Cd5Mg3S7Te [Cm] by PET-OMat-S (machine-learned potential) (remark: without LO-TO splitting) => highest zone-center phonon 333 cm-1
Ta₆NiAs₂ [P6̄2m, #189] by SevenNet-l3i5 (machine-learned potential) (remark: without LO-TO splitting) => highest zone-center phonon 287 cm-1